Computed values

* LiNaKSb in R3m, no. 160: PET-OMat-S (machine-learned potential) elastic constant C44 4.97 GPa, Poisson's ratio (Hill average) 0.213, longitudinal speed of sound in a polycrystal 3.264 km/s, transverse speed of sound in a polycrystal 1.970 km/s, elastic Debye temperature 201.2 K
* GaCuSrN in P4/nmm, no. 129: PET-MAD-S 1.6 (machine-learned potential) energy of formation -0.54 eV/atom
* KLu2FeO6 in R-3: GGA-PBEsol bulk modulus 82 GPa
* GaLi₃P₂O₈ in C2/m, no. 12: GGA-PBEsol static permittivity 12.4